Computed values

MS-B86bl gives AgAlZr in P31m, trigonal a density of states within about 0.4 eV of the Fermi level of 0.511 states/eV per atom.